Calculated properties

Formula & Symmetry & Functional & Remark & Enthalpy of mixing ΔH_mix from the R-3m end members Sn3PtS8 and Sn3PtSe8 [meV atom⁻¹] \\
\hline
Sn3PtSe4S4 & C2/m, No. 12 & DFT (PBE) & doubtful: it includes the strain energy of another functional's geometry & 7.797 \\